Computed values

- amorphous InGaZnO4 surface carrying 6.9 × 10¹⁴ OH/cm², band of the O-H stretch of OH bonded to Ga (one mode per cell) at the reacting site before the step O-H* + AlMe3 → O-AlMe2* + CH4, cell area 1.2 nm²: r2SCAN+rVV10 (remark: one small patch, and a learned potential made the glass) mean length of the bonds involved in the stretch 0.961 Å, longitudinal interatomic force constant (Cartesian IFC) of the bond 50.2 eV/Å²
- hexagonal gallium nitride, Al-Fe pair (Al_Ga–Fe_Ga), charge 0, spin 5/2, about C1 symmetry, nucleus: Ga with 4 N at 1.94 to 1.95 Å, 3.2 Å from the atom with the most spin, mean of 2 alike: PBEsol on HSE06 geometries Voronoi spin population of the atom 0.014 electrons
- post-reaction complex of the ligand exchange GeCl4 + In(CH3)3 → GeCl3CH3 + In(CH3)2Cl in the gas phase, in the singlet electronic state: ωB97X-D3(BJ) d(Ge–Cl) for the bond broken by the reaction 3.71 Å, MBO(Ge–Cl) for the bond broken during the reaction 0.04, d(In–C) for the bond broken by the reaction 4.76 Å, MBO(In–C) for the bond broken during the reaction 0.00, r_Ge–C (bond formed during the reaction) 1.91 Å, MBO(Ge–C) for the bond formed during the reaction 1.12
- cubic zinc sulphide, interstitial Li (Li_i) diffusion, path: the lowest for long-range travel, charge +1: r2SCAN meta-GGA (remark: not checked against measurements) diffusion barrier at -1.5% volume change under isotropic (hydrostatic) strain 0.602 eV, diffusion barrier at +1.5% volume change under isotropic (hydrostatic) strain 0.581 eV, minimum hopping barrier among orientations at ε_biaxial = -2% in the (001) plane 0.599 eV, minimum hopping barrier among orientations at ε_biaxial = +2% in the (001) plane 0.576 eV, E_m under [110] uniaxial stress at -1% strain (most favourable orientation) 0.585 eV, E_m under [110] uniaxial stress at +1% strain (most favourable orientation) 0.580 eV